DFT results

When PdO2 (P-3m1) is calculated with DD-r²SCANH with spin-orbit coupling, the excess of the smallest direct bandgap over the fundamental bandgap at the DD-r2SCANH level is 0.49 eV.